Calculated properties

According to r2SCAN molecular dynamics, the recoil ejection of Ti from the surface of O-substituted TiN(100) (5.6 O per nm² on N sites), initially bare (outward normal kick of 7.839 eV, Ti site with 3 Ti-N and 2 Ti-O bonds to the surface, 0.27 Å down from the uppermost atom, 0.71 nm² surface cell at 0 K, one trajectory) has an upward displacement of the Ti atom at 109.36 fs of 3.53 Å, an upward displacement of the Ti atom at 137.43 fs of 4.00 Å and an upward displacement of the Ti atom at 171.11 fs of 4.50 Å.